Within r2SCAN on HSE06 geometries, Cr substituting for Si in α-quartz O2Si (P3221) (charge 0, spin 1, about C2 symmetry, nucleus: O with 1 Si at 1.62 Å and 1 Cr at 1.74 Å, 1.74 Å from the atom with the most spin, mean of 2 alike, the higher in isotropic coupling's size of 2 such) (remark: in a test radical the isotropic part was over 25% off the all-electron value) is found to have an isotropic ¹⁷O hyperfine coupling a of -0.93 MHz and an axial ¹⁷O hyperfine coupling b (A∥ = a + 2b) of 2.92 MHz.

Within hybrid DFT (HSE06), S substituting for O in monoclinic HfO2 (charge +3, spin 1/2, on the O site with 3 Hf at a mean 2.08 Å, about C1 symmetry, nucleus: O with 3 Hf at 2.06 to 2.15 Å, 2.53 Å from the atom with the most spin) (remark: this charge is never the stable one) is found to have an isotropic ¹⁷O hyperfine coupling a of -26.9 MHz, an axial ¹⁷O hyperfine coupling b (A∥ = a + 2b) of -14.3 MHz, a quadrupole coupling eQVzz/h of ¹⁷O of 1.31 MHz, a field-gradient asymmetry η of 0.55, a net spin on the atom (in its Voronoi cell) of 0.088 electrons and a net s spin on the atom (in its PAW sphere) of 0.004 electrons.